Simulation summary

crystal & symmetry & functional & calculated electronic band gap [eV] \\
\hline
Ni3Ag6In2 & C2/m & MS1 & 0.0 \\